ordered Na0.5Li0.5AsS2 [P1, No. 1], neutral missing S atom
functional: r²SCAN
ΔM_tot per vacancy: 0.00 μ_B

BaMg6Zn4 [P-6m2, No. 187], (10-10) surface plane
functional: RPBE
remark: on the Ba side of (10−10), C next to Ba, H to Ba, Mg and Zn
RPBE dissociative adsorption energy of CH4 (adjacent fragments): 0.68 eV